DFT results

At the DFT (r2SCAN) level, GaTi32O16 [R3m] shows an energy of formation of -1.9 eV/atom.